First-principles data

- non-crystalline Ga-Zn oxide of metal composition Ga:Zn = 5:1, metal with a share of the trapped electrons at interstitial H (charge -1; with two electrons trapped on metals): LAK ΔSCF on r2SCAN geometries (remark: not checked against measurements; a learned potential made the glass; some sites may ionize in a larger cell; most sites include a lasting rearrangement of the glass) 1σ scatter in ΔEB(Zn 2p) over 9 sites where the atom is Zn 0.44 eV
- non-crystalline In-Zn oxide of metal composition In:Zn = 1:5, metal atom (of those within 4 Å) whose 1s level changes most at an O vacancy (charge +2): r2SCAN ΔSCF (remark: not checked against measurements; a learned potential made the glass; some sites aren't minima in HSE06; some sites include a lasting rearrangement of the glass) 1σ scatter in ΔEB(Zn 2p) over 24 sites where the atom is Zn 0.31 eV
- amorphous InGaZnO4 (cooled at 270 K/ps), metal atom (of those within 4 Å) whose 1s level changes most at an O vacancy (charge +2): HSE06 ΔSCF on r2SCAN geometries (remark: not checked against measurements; a learned potential made the glass; some sites include a lasting rearrangement of the glass) 1σ scatter in ΔEB(Zn 2p) over 12 sites where the atom is Zn 0.37 eV